Crystal; Symmetry; Case; Functional; Formation energy [eV per atom]
Se2Te; Pbca, #61; spin-paired calculation; r²SCAN+rVV10; 0.09
AsBaCu; P63/mmc, #194; -; DFT (PBE); -0.78
NbRhSn; F-43m, #216; -; DFT (r2SCAN); -0.58
KSb4TlZn4; I4, #79; -; DFT (r2SCAN); -0.18